## bare Cu(111), reaction SiH4 → SiH3* + H*, 0.88 nm² cell
r2SCAN+rVV10 results
remark: not checked against measurements
ΔE_rxn (separated reactants → adsorbed products): -1.13 eV

## SiH3Br* dissociation into SiH3* and Br* on Si-terminated C54 TiSi2(111) with 17.6 Si adatoms per nm², 1.36 nm² cell
r2SCAN+rVV10//rev-vdW-DF2 results
remark: not checked against measurements; the surface itself rearranges; the layer rearranges into a lower form than its reference; the layer has a lower arrangement that the search missed; the search may have missed a lower arrangement of the layer
ΔE_rxn (species adsorbed separately): -1.60 eV

## Ru(0001) with 1.0 F per nm² on its terrace, etch step *RuO2 + *F → RuO2F(g) (the Ru is an adatom, and takes F from the terrace), 1.01 nm² cell
r2SCAN+rVV10 results
remark: not checked against measurements
ΔE to the adsorbed final state, prior to desorption: -0.18 eV

## formation of cyclo[CH2CH2CH2CH2CH2CH2CH2CH]* and H* from cyclo[CH2CH2CH2CH2CH2CH2CH2CH2]* on the Si termination of PtSi(011) (lattice constants b < a < c)
optB88-vdW//rev-vdW-DF2 results
remark: not checked against measurements
ΔE_rxn (species adsorbed separately): -0.92 eV

## dissociation of adsorbed CH3I into adsorbed CH3 and I on the Al/Ir-terminated IrAl(110) surface
optB88-vdW//rev-vdW-DF2 results
remark: not checked against measurements
ΔE_rxn (species adsorbed separately): -1.08 eV

## dissociation of adsorbed CH3CH(CH3)NCHCHNC(CH3)CH3 into adsorbed CH3CH(CH3)NCHCHNC(CH2)CH3 and H on the Al/Co-terminated CoAl(110) surface
rev-vdW-DF2 results
remark: not checked against measurements
ΔE_rxn (species adsorbed separately): -0.70 eV

## the reaction Al(CH3)2ClI* + Cu* → Al(CH3)ClI* + Cu(CH3)* on Al-terminated θ-CuAl2(001)
r2SCAN+rVV10//rev-vdW-DF2 results
remark: this method puts whole depositions too far uphill; the surface itself rearranges
ΔE_rxn (species adsorbed separately): 0.04 eV

## conversion of Al(CH3CH(CH2)CH3)3 and TiF4 into Al(CH3CH(CH2)CH3)3F and TiF3 (all adsorbed) on the aluminum-terminated (110) face of Al3Ti
rev-vdW-DF2 results
remark: this method puts whole depositions too far uphill
ΔE_rxn (species adsorbed separately): 0.33 eV

## reaction TaH3Cp2* + H* → TaH2Cp2* + H2* on Si-terminated TaSi2(10-12)
optB88-vdW//rev-vdW-DF2 results
remark: this method puts whole depositions too far uphill
ΔE_rxn (species adsorbed separately): -0.30 eV

## CH2CH2OH(ads) → CHCH2OH(ads) + H(ads) on the Ir(111) surface
optB88-vdW//rev-vdW-DF2 results
remark: not checked against measurements
ΔE_rxn (species adsorbed separately): -0.04 eV

## stepped silicon (001)-(2×1) surface, nonrebonded SB edge structure, all other surface sites capped by H, reaction Br* + H* → HBr(g) (recombinative desorption) at two neighbouring atoms of a step's edge (Ge-Br and Ge-H), 4.73 nm² cell
HSE06-D3(BJ)//r2SCAN+rVV10 with a ωB97M-V cluster correction results
remark: not checked against measurements; a state with two lone dangling bonds may have a lower, spin-polarized form
energy change of reaction up to the adsorbed products: 2.60 eV

## bare W(110), reaction Mo(MeCp)(CO)2(NO) → O* + C8H7MoNO2* (Mo(MeCp)(CO)2(NO) = dicarbonyl(methylcyclopentadienyl)(nitrosyl)molybdenum) at a full inhibitor layer of butanethiol (bound by BuSH → C4H9* + S* + ½ H2; 2.7 per nm²), less one molecule per cell,, 1.48 nm² cell
r2SCAN+rVV10 results
remark: not checked against measurements; other bonds change too
ΔE_rxn (separated reactants → adsorbed products): -9.15 eV

## the reaction SiClF* → SiF* + Cl* on Si-terminated Mo3Si(110)
r2SCAN+rVV10//rev-vdW-DF2 results
remark: not checked against measurements
ΔE_rxn (species adsorbed separately): 0.09 eV

## a-SiOₓ (x = 1.75, Si40O70 model), reaction Si-O + NH3 → Si-NH2 + H-O of one molecule with one Si-O bond, at one 1.61 Å bond picked as typical, with the attacked Si bonded to 4 O, and the leaving O to 2 Si at an angle of 142° to the bond
r2SCAN+rVV10 results
remark: this method missed its lab check on reaction energies; the glass is a bond-switching model
ΔrE relative to the infinitely separated molecule and glass, negative if exoergic: 1.08 eV

## AlN(0001) with θ(NH2) = 0.75 and θ(NH3) = 0.25 per top-layer Al atom, reaction N-H* + MoOF4 → N-MoF4(OH)*, 1.00 nm² cell
r2SCAN+rVV10 results
remark: not checked against measurements; other bonds change too; the polar slab has an unscreened field
reaction energy before product desorption, relative to the separated reactants, with the surface annealed: -1.24 eV

## OH-terminated amorphous SiO2 (4.1 OH nm⁻²), reaction C4H10O3P* + H2O → BuPO3H2 + OH* at a full inhibitor layer of butylphosphonic acid (bound by BuPO3H2 + OH* → PC4H10O3* + H2O; 3.4 per nm²), 1.45 nm² cell
rev-vdW-DF2//r2SCAN+rVV10 results
remark: r2SCAN+rVV10 missed its lab check on layers' densities and losses; one patch of a glass that a learned potential made; the slab has a lower form
ΔE_rxn (separated reactants → adsorbed products): -0.46 eV
ΔE_rxn (separated reactants → separated products): 0.52 eV
E_des of the gaseous product: 0.98 eV

## surface reaction Si2H6_ads → SiH3SiH2_ads + H_ads on Mo(110) with 1.7 × 10¹⁴ cm⁻² of preadsorbed (CH3)3CN, 1.75 nm² cell
optB88-vdW//rev-vdW-DF2 results
remark: not checked against measurements; an adsorbed state may be short-lived; only a state on top of the layer, and a chemisorbed one may have been missed; it may split as it lands
ΔE_rxn (species adsorbed separately): -2.71 eV

## phosphosilicate glass (P/Si molar ratio 0.125, simulated as Si32P4O74), reaction P-O + H2 → P-H + H-O of one molecule with one P-O bond, mean over 3 typical bonds
PBE0-D3(BJ) on r2SCAN+rVV10 geometries results
remark: the same calculation in r2SCAN+rVV10 missed its lab check on reaction energies; the glass is a bond-switching model
ΔrE relative to the infinitely separated molecule and glass, negative if exoergic: 0.43 eV

## dissociation of adsorbed CH2NH into adsorbed CH2N and H on the Co/Si-terminated CoSi(100) surface
r2SCAN+rVV10//rev-vdW-DF2 results
remark: not checked against measurements; the slab's lower magnetic state isn't used
ΔE_rxn (species adsorbed separately): 0.63 eV

## OH-terminated amorphous Al2O3 (7.2 OH nm⁻²), reaction O-H* + MoO2Cl2 → O-MoO2Cl* + HCl at a full inhibitor layer of hexamethyldisilazane (bound by SiMe3(NHSiMe3) + H* → SiC3H9* + SiC3H11N; 2.7 per nm²), 1.11 nm² cell
optB88-vdW//r2SCAN+rVV10 results
remark: not checked against measurements; one patch of a glass that a learned potential made; the slab has a lower form
ΔE_rxn (separated reactants → separated products): 0.20 eV

## the reaction AlH(acac)* → Al(acac)* + H* on Al-terminated RuAl(100), acac: acetylacetonate
optB88-vdW//rev-vdW-DF2 results
remark: this method puts whole depositions too far uphill
ΔE_rxn (species adsorbed separately): 0.60 eV

## the reaction CHCHCHCHCH* → CHCHCHCHC* + H* on Co(0001)
r2SCAN+rVV10//rev-vdW-DF2 results
remark: not checked against measurements
ΔE_rxn (species adsorbed separately): 0.11 eV

## the reaction Ta(NH2)I2* → Ta(NH2)I* + I* on N-terminated ε-TaN(10-11)
r2SCAN+rVV10//rev-vdW-DF2 results
remark: this method puts whole depositions too far uphill
ΔE_rxn (species adsorbed separately): -0.60 eV

## dissociation of adsorbed SiCl2F2 into SiCl2F* and F* on Si-terminated Mo5Si3(110)
r2SCAN+rVV10//rev-vdW-DF2 results
remark: not checked against measurements
ΔE_rxn (species adsorbed separately): -0.52 eV

## reaction Rh(Cp)* → Rh(cyclo[CCHCHCHCH])* + H* on Rh(111)
r2SCAN+rVV10//rev-vdW-DF2 results
remark: this method puts whole depositions too far uphill; the slab's lower magnetic state isn't used
ΔE_rxn (species adsorbed separately): -0.23 eV

## amorphous Si3N4 with 4.3 NH2 and 4.3 NH per nm², reaction [C2H3O2]* + Ru(C6H6)(chd) → [C2H3O2]Ru(C6H6)* + chd (Ru(C6H6)(chd) = (benzene)(1,3-cyclohexadiene)ruthenium) at a full inhibitor layer of acetic acid (bound by AcOH + NH2* → C2H3O2* + NH3; 4.3 per nm²), 1.16 nm² cell
r2SCAN+rVV10 results
remark: not checked against measurements; its edge-sharing tetrahedra may be unusually reactive; one patch of a glass that a learned potential made; the slab has a lower form
ΔE_rxn (separated reactants → separated products): 1.47 eV

## fragmentation of surface-bound CH2NH into CH2 and NH adsorbates on ZrSi2(021) (Si as the terminating layer, unit cell edges c < a < b)
r2SCAN+rVV10//rev-vdW-DF2 results
remark: not checked against measurements
ΔE_rxn (species adsorbed separately): -1.00 eV

## the reaction AlH(CH3)2* + ScBr3* → AlH(CH3)2Br* + ScBr2* on Al/Sc-terminated Al3Sc(111)
RPBE//rev-vdW-DF2 results
remark: this method puts whole depositions too far uphill
ΔE_rxn (species adsorbed separately): 0.76 eV

## otherwise bare Ge(001)-(2×1), reaction C(CH3)3* → H* + CH2C(CH3)2(g) (β-hydride elimination; the group's β H atom goes to a surface Ge atom that is two bonds from its site) at the two atoms of one dimer (Ge-C(CH3)3 and Ge-H), 2.56 nm² cell
HSE06-D3(BJ)//r2SCAN+rVV10 results
remark: not checked against measurements
ΔE to the non-interacting products (reaction energy): 2.01 eV
energy change of reaction up to the adsorbed products: 0.93 eV
desorption energy of the gas-phase product: 1.07 eV

## amorphous Si2N2O surface with 1.7 NH2/nm², 3.4 OH/nm² and 3.4 NH/nm², etch step (*NH)(*O)SiF2 + HF(g) + HF(g) → (*O)SiF3···*NH2 + HF(g) (HF adding across the Si-N back bond, with a second HF as the proton's relay; once the site has reacted with 1 HF), at the Si that starts bonded to F at 1.58, F at 1.60, O at 1.62 and N at 1.68 Å, 1.18 nm² cell
HSE06-D3(BJ)//r2SCAN+rVV10 results
remark: not checked against measurements; its edge-sharing tetrahedra may be unusually reactive; one patch of a glass that a learned potential made; one site of one small amorphous model; the surface is metastable, as it has a lower form
ΔE (separated reactants → separated products): -0.28 eV
adsorbed product complex energy with respect to the isolated reactants: -0.86 eV
desorption energy E_des of the volatile product: 0.58 eV

## *TaF5 + *AlI3 → *AlFI3 + *TaF4 on Al-terminated Al3Ta(110)
RPBE//rev-vdW-DF2 results
remark: this method puts whole depositions too far uphill; an adsorbate has partly split
ΔE_rxn (species adsorbed separately): 0.25 eV

## amorphous HfO2 with 6.7 OH per nm², reaction [C4H10N]* + HfCp(NMe2)3 → NMe2* + [C4H10N]Hf(C5H5)(NMe2)2 (HfCp(NMe2)3 = (cyclopentadienyl)tris(dimethylamido)hafnium) at a full inhibitor layer of butylamine (bound by BuNH2 + OH* → C4H10N* + H2O; 4.2 per nm²), less one molecule per cell,, 1.19 nm² cell
HSE06-D3(BJ)//r2SCAN+rVV10 results
remark: not checked against measurements; one patch of a glass that a learned potential made
ΔE_rxn (separated reactants → separated products): 0.32 eV